formula, space group, theory, a-axis length [Å], cell parameter along the b axis [Å], cell parameter along the c axis [Å], theoretical density [g/cc], average nearest-neighbor distance [Å], conventional unit-cell parameter β [degrees]
NiAu, No. 12, DFT-PBEsol, 9.216, 2.766, 4.482, 15.53, 2.536, 106.8